formula & method & unrelaxed interfacial cleavage energy [J m⁻²] & vertical distance between the monolayer and the surface [Å] & work function Φ of the contact [eV] & vacuum level with the sheet relative to that without it [eV] \\
\hline
monolayer BiOBr on RuO2(110) & r²SCAN+rVV10 & 0.410 & 2.18 & 5.47 & -0.314 \\